Task: estimate the HSE06 result for ZnRhSb [F-43m] (remark: doubtful: it includes the strain energy of another functional's geometry).
Answer: heat of formation -0.5 eV/atom

Q: What does HISS give for an ultrathin sheet of WTaSe4 [Pmma] (N = 2 layers)?
A: The theoretical band gap Eg is 0.0 eV.

Task: estimate the HSE06 result for the dittmarite-type KH2MnPO5 (100) surface (5.7-Å-thick slab) (remark: not the ground state).
Answer: CBM depth below vacuum 1.5 eV

Q: What does HISS give for the AgAsO3 (110) surface [C2/m] (16.3-Å-thick slab)?
A: The theoretical band gap Eg is 3.0 eV.

Task: estimate the HSE06 result for the AlZn2Pd6La3 (10-10) surface [P-3m1] (9.8-Å-thick slab).
Answer: theoretical band gap Eg 0.0 eV

Task: estimate the PBEsol+DMFT result for Co4La2Ge3As [P4mm].
Answer: maximum dynamically screened moment of a d shell in the paramagnetic state 0.482 μB and highest instantaneous on-site magnetic moment of the d electrons 1.455 μB

Q: What does GGA-PBEsol give for a neutral Co interstitial in SrCoSeO6 [P312] (27-atom cell)?
A: The N(E) within ~0.4 eV of EF is 0.016 states/eV per atom, the net μ_spin per cell is 0.000 μB and the highest spin moment of any atom is 0.000 μB.

Q: What does HSE06 give for the (110) surface of Ra2LaOsO6 [Fm-3m] (6.1 Å film) (remark: not the ground state)?
A: The total magnetic moment per atom is 0.3 μ_B/atom.